DFT results

CaPb3Ge2O8 (space group C2) | SevenNet-0 (machine-learned potential) (remark: doubtful: the cell and its end members may not have kept one structure) | formation energy referenced to the Fddd phases of Ca₂GeO₄ and Pb₂GeO₄ 8.620 meV/atom